Relaxed structures from a DFT study of interstitial H near the interface of orthorhombic HfO2(100) on amorphous SiO2

They can include metastable forms and reference structures, such as a clean host or a free molecule. Learned potentials proposed many of the starting structures, and made any amorphous part.

A periodic cell (HHf50O174Si37, charge -1), relaxed in r2SCAN:
262
Lattice="11.2608 0 0 0.0512 11.2991 0 0 0 25.829" pbc="T T T"
O 9.646 7.96 0.03
O 11.177 10.202 0.043
O 6.389 1.181 0.11
O 2.866 6.011 0.163
O 4.92 7.627 0.206
O 0.339 6.745 0.332
O 7.221 8.813 0.308
O 9.282 1.914 0.401
O 4.867 4.173 0.391
O 2.461 10.916 0.392
Hf 2.413 1.833 0.947
Hf 9.056 4.05 0.907
Hf 1.079 4.943 0.962
Hf 3.58 9.305 1.089
Hf 6.86 10.777 1.116
Hf 11.273 8.557 1.198
Hf 5.911 2.83 1.314
Hf 4.616 5.875 1.292
Hf 10.424 0.579 1.444
Hf 8.207 7.362 1.425
O 4.213 1.631 1.808
O 10.869 3.682 1.849
O 6.554 6.171 1.871
O 1.88 8.412 1.893
O 8.752 10.658 1.869
O 5.401 10.054 2.349
O 0.96 1.074 2.447
O 2.021 3.386 2.44
O 7.686 3.341 2.452
O 8.868 5.589 2.584
O 4.178 7.881 2.647
O 9.923 7.892 2.569
O 6.512 1.028 2.686
O 3.208 5.564 2.66
O 11.029 10.164 2.687
O 5.291 4.021 3.043
O 0.732 6.104 2.956
O 3.059 10.653 3.013
O 9.788 1.597 3.144
O 7.526 8.508 3.083
Hf 4.645 0.513 3.554
Hf 0.267 2.831 3.602
Hf 7.048 5.101 3.636
Hf 2.436 7.294 3.607
Hf 9.243 9.651 3.714
Hf 5.663 8.563 3.94
Hf 7.933 1.811 4.008
Hf 3.436 4.044 4
Hf 10.272 6.273 4.007
Hf 1.291 10.826 3.964
O 3.501 1.937 4.46
O 10.309 4.207 4.526
O 5.802 6.493 4.49
O 1.266 8.738 4.506
O 8.073 11.048 4.55
O 0.527 1.271 5.016
O 5.063 10.318 5.002
O 7.278 3.557 5.065
O 2.752 5.796 5.114
O 9.549 8.06 5.07
O 1.681 3.525 5.218
O 8.442 5.801 5.211
O 3.933 8.05 5.239
O 6.158 1.297 5.291
O 10.687 10.331 5.251
O 4.654 4.234 5.733
O 0.183 6.495 5.737
O 6.918 8.787 5.715
O 2.461 11.025 5.725
O 9.132 2.014 5.772
Hf 0.087 8.59 6.249
Hf 2.314 1.782 6.251
Hf 9.081 4.068 6.277
Hf 4.57 6.32 6.251
Hf 6.836 10.854 6.26
Hf 10.338 0.62 6.587
Hf 5.849 2.866 6.642
Hf 1.375 5.103 6.641
Hf 8.1 7.395 6.578
Hf 3.659 9.631 6.589
O 6.408 6.19 7.111
O 1.928 8.506 7.13
O 4.127 1.718 7.181
O 10.909 3.943 7.166
O 8.65 10.776 7.168
O 0.843 1.125 7.581
O 9.878 7.925 7.64
O 5.406 10.197 7.644
O 7.623 3.419 7.713
O 3.16 5.63 7.685
O 8.764 5.656 7.822
O 4.283 7.934 7.84
O 11.014 10.162 7.8
O 6.516 1.145 7.944
O 2.002 3.363 7.916
O 7.514 8.511 8.349
O 9.752 1.722 8.432
O 5.252 3.924 8.427
O 0.78 6.223 8.351
O 3.082 10.764 8.372
Hf 4.735 0.633 8.93
Hf 0.196 2.866 8.921
Hf 6.933 5.194 8.886
Hf 2.512 7.394 8.852
Hf 9.204 9.697 8.854
Hf 1.232 10.781 9.122
Hf 10.182 6.398 9.162
Hf 7.911 1.915 9.323
Hf 3.425 4.024 9.322
Hf 5.69 8.666 9.272
O 1.22 8.721 9.646
O 5.68 6.565 9.678
O 10.282 4.321 9.813
O 8.238 11.204 9.945
O 3.525 1.943 9.97
O 0.639 1.212 10.092
O 2.728 5.811 10.242
O 9.572 8.137 10.224
O 5.142 10.426 10.239
O 10.676 10.338 10.331
O 7.279 3.698 10.394
O 8.385 5.952 10.374
O 3.876 8.164 10.517
O 6.163 1.447 10.595
O 1.601 3.526 10.602
O 4.636 4.282 11.045
O 11.268 6.538 11.01
O 6.969 8.909 10.964
O 9.113 2.194 11.145
O 2.261 10.806 11.102
Hf 4.455 6.377 11.42
Hf 0.142 8.635 11.414
Hf 2.178 1.548 11.482
Hf 9.019 4.258 11.465
Hf 9.962 0.407 11.647
Hf 6.724 10.921 11.637
Hf 1.242 5.251 11.826
Hf 8.22 7.533 11.82
Hf 5.903 3.036 12.077
O 6.373 6.326 12.142
O 1.83 8.207 12.288
Hf 3.357 9.472 12.27
O 10.822 3.978 12.492
O 0.293 1.472 12.597
O 8.457 11.026 12.565
O 3.018 5.787 12.811
O 3.482 0.995 12.926
O 9.882 8.159 12.867
O 10.991 10.29 12.903
O 8.775 5.782 12.957
O 6.1 1.254 13.101
O 4.617 7.711 13.149
O 5.185 10.342 13.055
O 1.908 3.27 13.23
O 7.468 3.775 13.203
Si 0.294 2.866 13.389
O 7.294 8.228 13.543
O 4.551 3.403 13.569
Si 6.098 7.192 13.554
Si 4.798 0.501 13.746
O 0.806 5.834 13.757
Si 10.332 9.265 13.988
Si 7.814 5.127 14.113
O 2.738 9.848 14.153
Si 2.287 6.105 14.298
Si 3.169 3.493 14.356
O 6.476 5.969 14.6
O 0.333 8.706 14.815
O 11.018 2.693 14.856
O 9.203 9.628 15.093
O 2.893 4.866 15.156
O 2.561 7.419 15.173
Si 1.909 8.909 15.153
O 4.762 0.667 15.376
O 2.837 2.324 15.438
O 8.712 4.971 15.445
O 0.4 0.304 15.962
Si 11.039 1.771 16.18
Si 4.085 1.818 16.33
O 9.481 7.369 16.397
O 5.016 3.159 16.479
O 9.484 1.566 16.577
Si 9.195 8.962 16.585
Si 9.397 5.782 16.678
O 1.833 9.516 16.677
O 10.795 5.035 17.028
Si 0.599 10.46 17.129
O 7.461 3.104 17.229
O 0.553 2.638 17.305
O 7.765 9.19 17.371
O 10.444 9.667 17.369
Si 6.004 3.611 17.676
O 3.674 1.394 17.847
Si 8.643 2.191 17.804
Si 11.039 3.825 18.093
O 6.059 5.191 18.058
O 8.603 5.585 18.056
O 0.938 11.278 18.488
O 7.974 0.992 18.64
O 9.674 3.119 18.654
Si 7.042 8.946 18.836
Si 7.294 5.838 18.928
O 5.539 2.797 18.991
O 5.429 9.092 19.142
O 7.27 7.408 19.209
Si 4.25 1.877 19.308
O 0.647 4.334 19.327
O 1.254 6.912 19.675
Si 8.394 0.121 19.934
O 7.773 9.957 19.862
Si 0.314 10.948 19.945
O 9.978 0.006 19.961
O 4.74 0.584 20.116
O 0.498 9.367 20.095
O 3.276 2.684 20.342
O 7.424 5.111 20.35
Si 1.128 5.447 20.362
O 3.055 8.754 20.388
Si 1.525 8.242 20.57
Si 4.668 8.813 20.576
O 2.588 5.108 20.925
O 0.952 0.478 21.128
O 5.037 4.417 21.134
O 7.947 0.906 21.239
O 5.176 7.459 21.309
Si 3.547 3.921 21.399
Si 6.544 4.654 21.623
O 0.141 5.535 21.644
Si 4.691 0.214 21.7
O 5.061 9.941 21.675
O 7.187 3.293 22.142
O 1.071 7.933 22.097
O 3.246 0.462 22.311
Si 7.227 1.717 22.41
Si 1.679 0.683 22.543
O 5.733 1.104 22.546
O 6.473 5.781 22.784
Si 0.438 6.614 22.827
Si 5.444 7.033 22.858
O 3.388 3.666 22.997
O 1.387 2.161 23.133
O 4.059 6.706 23.608
O 8.103 1.532 23.728
O 10.342 6.764 23.678
O 6.181 8.203 23.724
O 1.247 10.892 23.65
O 1.604 6.189 23.843
Si 2.521 2.853 24.113
Si 2.807 6.952 24.649
O 3.307 1.723 24.933
O 2.627 8.479 25.146
Si 5.876 8.654 25.23
Si 1.154 11.056 25.242
Si 7.903 1.62 25.323
Si 10.131 6.411 25.265
H 8.2 0.02 25.452
O 1.888 3.575 25.478
O 10.638 4.764 25.495
O 5.187 10.078 25.563
O 7.457 3.264 25.663
O 0.584 1.22 25.759
O 8.584 5.865 25.797

A periodic cell (HHf50O174Si37, charge +1), relaxed in r2SCAN:
262
Lattice="11.2608 0 0 0.0512 11.2991 0 0 0 25.829" pbc="T T T"
O 9.637 7.993 0.016
O 11.189 10.223 0.047
O 6.718 1.091 0.129
O 9.304 1.892 0.248
O 2.851 6.036 0.167
O 4.885 7.678 0.229
O 0.322 6.761 0.339
O 7.207 8.848 0.276
O 4.844 4.145 0.423
O 2.44 10.97 0.378
Hf 2.475 1.837 0.969
Hf 9.074 4.139 0.96
Hf 1.089 4.966 0.963
Hf 3.547 9.313 1.148
Hf 11.244 8.561 1.212
Hf 6.781 10.702 1.244
Hf 4.605 5.885 1.282
Hf 5.899 2.812 1.351
Hf 8.184 7.389 1.406
Hf 10.347 0.586 1.468
O 8.735 10.689 1.742
O 4.252 1.599 1.78
O 10.87 3.682 1.824
O 6.545 6.181 1.86
O 1.847 8.44 1.912
O 0.922 1.076 2.328
O 7.687 3.313 2.417
O 2.031 3.372 2.43
O 5.319 10.046 2.408
O 8.854 5.587 2.566
O 9.887 7.889 2.566
O 6.468 1.014 2.712
O 3.217 5.556 2.658
O 4.143 7.878 2.657
O 10.968 10.185 2.683
O 0.724 6.095 2.934
O 5.303 3.977 3.036
O 7.479 8.605 3.009
O 3.023 10.693 2.981
O 9.754 1.605 3.104
Hf 4.624 0.509 3.628
Hf 0.271 2.834 3.597
Hf 7.033 5.094 3.646
Hf 2.417 7.281 3.634
Hf 9.228 9.633 3.744
Hf 7.907 1.808 4.029
Hf 3.43 4.05 4.021
Hf 10.269 6.263 4.021
Hf 5.639 8.542 3.977
Hf 1.268 10.812 3.959
O 3.487 1.952 4.441
O 10.301 4.199 4.497
O 5.798 6.484 4.475
O 1.248 8.745 4.496
O 8.058 11.048 4.521
O 0.519 1.262 4.957
O 5.04 10.304 5.017
O 7.263 3.551 5.051
O 2.737 5.791 5.114
O 9.527 8.059 5.057
O 1.667 3.521 5.201
O 8.439 5.792 5.195
O 3.919 8.037 5.244
O 6.14 1.284 5.291
O 10.672 10.324 5.252
O 9.125 2.008 5.746
O 4.648 4.234 5.723
O 0.179 6.497 5.715
O 6.919 8.78 5.687
O 2.457 11.026 5.693
Hf 2.295 1.779 6.259
Hf 9.065 4.062 6.288
Hf 4.551 6.314 6.283
Hf 0.072 8.59 6.27
Hf 6.821 10.846 6.283
Hf 10.313 0.613 6.6
Hf 8.083 7.384 6.598
Hf 3.633 9.629 6.613
Hf 5.829 2.861 6.662
Hf 1.358 5.096 6.657
O 10.894 3.939 7.149
O 6.398 6.182 7.1
O 1.911 8.505 7.125
O 4.109 1.709 7.165
O 8.639 10.766 7.152
O 0.826 1.117 7.554
O 9.867 7.912 7.63
O 5.395 10.185 7.643
O 7.612 3.409 7.7
O 3.147 5.621 7.683
O 8.748 5.648 7.816
O 4.264 7.925 7.837
O 10.993 10.158 7.803
O 6.501 1.136 7.933
O 1.985 3.356 7.903
O 0.764 6.217 8.339
O 7.498 8.504 8.329
O 9.737 1.714 8.412
O 5.236 3.913 8.417
O 3.064 10.762 8.358
Hf 4.727 0.626 8.943
Hf 0.182 2.86 8.928
Hf 6.923 5.181 8.901
Hf 2.499 7.386 8.87
Hf 9.188 9.687 8.87
Hf 1.219 10.767 9.136
Hf 10.169 6.385 9.175
Hf 7.901 1.902 9.335
Hf 3.409 4.007 9.34
Hf 5.678 8.653 9.286
O 1.201 8.712 9.64
O 5.669 6.553 9.668
O 10.266 4.31 9.803
O 8.216 11.193 9.925
O 3.508 1.933 9.959
O 0.625 1.206 10.08
O 2.713 5.801 10.239
O 9.558 8.127 10.217
O 5.121 10.416 10.238
O 10.661 10.33 10.337
O 7.268 3.686 10.388
O 8.374 5.939 10.374
O 3.864 8.15 10.505
O 6.147 1.435 10.584
O 1.589 3.516 10.592
O 6.962 8.899 10.948
O 4.626 4.271 11.037
O 11.254 6.527 11.006
O 9.104 2.179 11.135
O 2.243 10.796 11.097
Hf 4.44 6.367 11.425
Hf 0.129 8.625 11.426
Hf 2.166 1.536 11.489
Hf 9.005 4.247 11.476
Hf 6.708 10.91 11.641
Hf 9.96 0.396 11.664
Hf 1.23 5.244 11.837
Hf 8.209 7.523 11.831
Hf 5.892 3.029 12.092
O 6.358 6.321 12.137
O 1.823 8.192 12.275
Hf 3.346 9.464 12.284
O 10.814 3.966 12.486
O 0.29 1.464 12.595
O 8.444 11.01 12.553
O 3.011 5.775 12.812
O 3.48 0.981 12.916
O 9.873 8.149 12.868
O 10.98 10.277 12.912
O 8.763 5.773 12.96
O 6.094 1.244 13.093
O 4.603 7.71 13.138
O 5.181 10.333 13.055
O 1.903 3.262 13.223
O 7.462 3.771 13.2
Si 0.289 2.859 13.392
O 7.277 8.226 13.532
O 4.542 3.397 13.567
Si 6.082 7.187 13.554
Si 4.794 0.492 13.749
O 0.799 5.827 13.756
Si 10.323 9.25 14.001
Si 7.804 5.122 14.125
O 2.722 9.84 14.149
Si 2.28 6.096 14.303
Si 3.16 3.485 14.358
O 6.461 5.964 14.596
O 0.33 8.687 14.814
O 11.016 2.689 14.856
O 9.195 9.608 15.105
O 2.883 4.855 15.157
O 2.563 7.412 15.168
Si 1.903 8.896 15.157
O 4.764 0.666 15.374
O 2.836 2.313 15.434
O 8.694 4.969 15.459
O 0.396 0.294 15.955
Si 11.038 1.761 16.179
Si 4.086 1.815 16.33
O 9.486 7.355 16.411
O 5.01 3.161 16.492
O 9.48 1.561 16.567
Si 9.198 8.946 16.601
Si 9.39 5.77 16.696
O 1.833 9.506 16.676
O 10.787 5.016 17.031
Si 0.6 10.452 17.122
O 7.459 3.102 17.232
O 0.554 2.622 17.307
O 7.775 9.165 17.401
O 10.447 9.661 17.378
Si 6.005 3.607 17.688
O 3.671 1.381 17.843
Si 8.641 2.183 17.795
Si 11.038 3.807 18.094
O 6.065 5.179 18.104
O 8.607 5.58 18.083
O 0.948 11.271 18.481
O 7.973 0.975 18.623
O 9.674 3.1 18.658
Si 7.056 8.929 18.864
O 5.543 2.78 18.999
Si 7.305 5.824 18.968
O 5.44 9.086 19.156
Si 4.246 1.868 19.296
O 0.649 4.321 19.329
O 7.276 7.394 19.267
O 1.227 6.917 19.67
Si 8.403 0.12 19.918
O 7.779 9.957 19.887
Si 0.319 10.959 19.932
O 9.987 0.026 19.972
O 4.729 0.577 20.118
O 0.492 9.384 20.128
O 3.268 2.68 20.33
Si 1.134 5.445 20.344
O 7.442 5.089 20.397
O 3.046 8.753 20.371
Si 1.518 8.243 20.56
Si 4.655 8.807 20.568
O 2.612 5.127 20.89
O 0.973 0.514 21.104
O 7.97 0.942 21.218
O 5.061 4.375 21.162
O 5.148 7.452 21.316
Si 3.549 3.925 21.363
Si 4.696 0.209 21.693
Si 6.554 4.65 21.667
O 0.167 5.513 21.65
O 5.025 9.931 21.687
O 1.088 7.925 22.097
O 3.269 0.513 22.341
O 7.197 3.301 22.259
Si 7.234 1.704 22.394
Si 1.697 0.677 22.512
O 5.753 1.079 22.548
O 6.442 5.792 22.818
Si 0.439 6.613 22.813
Si 5.417 7.05 22.864
O 3.35 3.67 22.966
O 1.368 2.112 23.226
O 4.033 6.745 23.635
O 1.257 10.841 23.59
O 8.11 1.438 23.741
O 10.337 6.777 23.662
O 6.134 8.242 23.728
O 1.579 6.2 23.869
Si 2.565 2.862 24.118
Si 2.772 6.991 24.653
H 0.299 1.797 24.844
O 3.375 1.762 24.954
Si 7.911 1.933 25.237
Si 10.134 6.44 25.247
O 2.566 8.522 25.165
Si 5.833 8.697 25.229
Si 1.198 10.934 25.176
O 1.866 3.545 25.481
O 10.634 4.78 25.492
O 0.56 1.215 25.58
O 7.428 3.43 25.621
O 5.168 10.126 25.626
O 8.595 5.896 25.799

A periodic cell (HHf50O174Si37, net moment 1 μB), relaxed in r2SCAN:
262
Lattice="11.2608 0 0 0.0512 11.2991 0 0 0 25.829" pbc="T T T"
O 6.701 1.088 0.145
O 8.565 5.872 0.057
O 2.933 6.046 0.083
O 11.263 10.122 0.071
O 4.977 7.677 0.217
O 9.268 1.879 0.334
O 0.154 6.39 0.347
O 7.277 8.868 0.274
O 2.533 10.949 0.326
O 4.944 4.224 0.401
Hf 9.083 4.088 0.984
Hf 2.38 1.81 1.071
Hf 1.457 4.881 1.131
Hf 11.283 8.388 1.13
Hf 3.568 9.318 1.08
Hf 5.882 2.826 1.333
Hf 4.655 5.928 1.288
Hf 6.806 10.707 1.26
Hf 10.432 0.538 1.416
Hf 8.212 7.397 1.405
O 10.944 3.788 1.736
O 4.252 1.624 1.792
O 1.892 8.357 1.837
O 8.755 10.682 1.755
O 6.566 6.235 1.912
O 7.657 3.328 2.416
O 5.312 10.032 2.387
O 0.888 1.059 2.471
O 3.103 5.487 2.516
O 9.902 7.882 2.529
O 2.011 3.293 2.641
O 8.857 5.579 2.612
O 6.474 1 2.734
O 4.175 7.814 2.657
O 11.015 10.125 2.658
O 5.277 4.05 3.026
O 0.739 6.168 3.015
O 7.497 8.629 3.019
O 3.01 10.69 2.994
O 9.754 1.649 3.074
Hf 4.606 0.509 3.605
Hf 0.21 2.831 3.618
Hf 2.415 7.304 3.626
Hf 7.045 5.108 3.655
Hf 9.258 9.653 3.697
Hf 7.922 1.806 4.02
Hf 3.438 4.043 4.037
Hf 10.268 6.285 4.019
Hf 5.649 8.546 3.964
Hf 1.248 10.831 3.974
O 3.537 1.965 4.497
O 10.302 4.228 4.519
O 5.809 6.496 4.501
O 1.275 8.748 4.496
O 8.098 11.056 4.532
O 0.509 1.293 5.018
O 9.544 8.073 5.039
O 5.057 10.314 5.006
O 7.274 3.555 5.051
O 2.777 5.796 5.068
O 8.436 5.807 5.226
O 10.693 10.338 5.248
O 6.17 1.289 5.318
O 1.681 3.532 5.272
O 3.932 8.056 5.252
O 4.667 4.246 5.746
O 0.184 6.511 5.746
O 6.924 8.788 5.693
O 2.464 11.044 5.707
O 9.142 2.026 5.751
Hf 2.304 1.794 6.283
Hf 9.069 4.076 6.298
Hf 4.567 6.328 6.278
Hf 0.082 8.598 6.264
Hf 6.838 10.848 6.273
Hf 10.329 0.631 6.605
Hf 8.091 7.401 6.595
Hf 3.644 9.645 6.605
Hf 5.841 2.864 6.664
Hf 1.361 5.109 6.656
O 6.404 6.208 7.121
O 1.919 8.518 7.129
O 4.119 1.734 7.198
O 10.898 3.96 7.171
O 8.65 10.784 7.162
O 0.836 1.129 7.587
O 9.872 7.931 7.628
O 5.401 10.204 7.641
O 7.616 3.424 7.71
O 3.145 5.643 7.671
O 8.752 5.664 7.832
O 4.272 7.943 7.848
O 11.006 10.17 7.805
O 1.988 3.373 7.94
O 6.511 1.149 7.958
O 7.506 8.527 8.339
O 9.743 1.732 8.423
O 5.245 3.935 8.434
O 0.772 6.231 8.36
O 3.074 10.776 8.37
Hf 4.734 0.64 8.949
Hf 0.187 2.877 8.943
Hf 6.926 5.199 8.907
Hf 2.505 7.4 8.868
Hf 9.198 9.704 8.868
Hf 1.227 10.787 9.138
Hf 10.177 6.4 9.175
Hf 7.907 1.918 9.342
Hf 3.42 4.019 9.347
Hf 5.684 8.67 9.285
O 1.213 8.729 9.646
O 5.677 6.572 9.683
O 10.269 4.329 9.813
O 8.233 11.21 9.942
O 3.521 1.948 9.98
O 0.632 1.221 10.098
O 2.727 5.815 10.244
O 9.565 8.142 10.219
O 5.137 10.429 10.241
O 10.67 10.345 10.338
O 7.273 3.701 10.399
O 8.378 5.956 10.385
O 3.87 8.168 10.521
O 6.158 1.449 10.605
O 1.598 3.533 10.616
O 11.26 6.544 11.013
O 6.97 8.915 10.959
O 9.113 2.199 11.148
O 4.633 4.286 11.056
O 2.252 10.81 11.109
Hf 4.447 6.382 11.434
Hf 0.133 8.64 11.423
Hf 2.173 1.551 11.5
Hf 9.009 4.266 11.482
Hf 6.715 10.923 11.65
Hf 9.963 0.412 11.663
Hf 1.24 5.267 11.842
Hf 8.212 7.537 11.831
Hf 5.896 3.04 12.103
O 6.364 6.334 12.148
O 1.822 8.202 12.285
Hf 3.345 9.473 12.291
O 10.827 3.993 12.475
O 0.293 1.482 12.601
O 8.45 11.032 12.565
O 3.016 5.797 12.826
O 3.48 0.997 12.933
O 9.876 8.162 12.866
O 10.982 10.29 12.91
O 8.768 5.787 12.971
O 6.095 1.256 13.113
O 5.179 10.343 13.057
O 1.906 3.277 13.243
O 7.465 3.784 13.213
O 4.608 7.721 13.156
Si 0.289 2.883 13.384
O 7.283 8.24 13.54
O 4.547 3.411 13.582
Si 6.09 7.2 13.563
Si 4.793 0.499 13.758
O 0.803 5.84 13.768
Si 10.317 9.265 13.997
Si 7.81 5.134 14.134
O 2.72 9.848 14.16
Si 2.281 6.115 14.318
Si 3.166 3.499 14.375
O 6.469 5.98 14.607
O 10.969 2.728 14.831
O 0.318 8.706 14.822
O 9.173 9.613 15.085
O 2.89 4.873 15.17
O 2.546 7.432 15.192
Si 1.89 8.921 15.174
O 4.755 0.651 15.384
O 2.846 2.325 15.45
O 8.699 4.979 15.47
O 0.383 0.325 15.884
Si 11.034 1.792 16.146
Si 4.086 1.801 16.346
O 9.47 7.375 16.428
O 5.034 3.127 16.508
O 9.49 1.573 16.568
Si 9.174 8.969 16.589
Si 9.389 5.787 16.707
O 1.801 9.559 16.684
O 10.797 5.056 17.043
Si 0.559 10.516 17.092
O 0.573 2.668 17.242
O 7.475 3.063 17.294
O 10.409 9.72 17.346
O 7.752 9.183 17.389
Si 6.012 3.565 17.72
Si 8.686 2.168 17.831
O 3.668 1.361 17.855
Si 11.072 3.826 18.079
O 6.055 5.144 18.105
O 8.598 5.566 18.083
O 0.782 0.135 18.407
O 8.089 0.933 18.67
O 9.724 3.104 18.662
Si 7.065 8.929 18.866
O 5.542 2.736 19.023
Si 7.291 5.805 18.961
O 7.25 7.379 19.224
O 5.463 9.135 19.186
Si 4.22 1.855 19.321
O 0.701 4.308 19.309
O 1.252 6.906 19.569
O 0.616 9.386 19.791
O 7.847 9.907 19.893
Si 0.374 10.963 19.884
Si 8.468 0.071 19.977
O 10.097 11.261 20.14
O 4.664 0.574 20.175
O 3.237 2.703 20.305
Si 1.209 5.458 20.289
O 7.428 5.063 20.382
Si 1.523 8.251 20.431
O 3.084 8.687 20.386
Si 4.683 8.819 20.597
O 2.724 5.193 20.749
O 1.145 0.357 21.067
O 5.083 4.286 21.246
O 7.965 0.88 21.253
Si 3.529 3.942 21.35
O 5.255 7.476 21.308
O 0.275 5.536 21.617
Si 6.587 4.605 21.681
O 4.993 9.942 21.733
Si 4.67 0.228 21.762
O 0.898 8.05 21.919
O 7.276 3.271 22.253
Si 7.263 1.677 22.427
O 3.291 0.566 22.48
Si 1.692 0.674 22.542
O 5.77 1.086 22.575
Si 0.421 6.719 22.726
O 6.522 5.778 22.802
Si 5.516 7.048 22.849
O 3.16 3.746 22.901
O 1.236 2.124 23.071
O 4.127 6.74 23.597
O 10.32 6.784 23.587
O 1.247 10.876 23.644
O 6.236 8.232 23.723
O 8.123 1.401 23.777
O 1.613 6.469 23.753
Si 2.198 3.065 24.036
Si 2.861 7.019 24.59
H 11.077 4.212 24.797
O 3.057 2.149 25.048
O 1.325 4.049 24.976
O 10.148 4.56 24.973
Si 10.047 6.326 25.141
O 2.693 8.527 25.148
Si 5.912 8.703 25.216
Si 1.182 11.037 25.235
Si 7.92 1.921 25.266
O 7.415 3.411 25.626
O 5.234 10.125 25.599
O 0.57 1.185 25.776
O 9.671 7.921 25.769
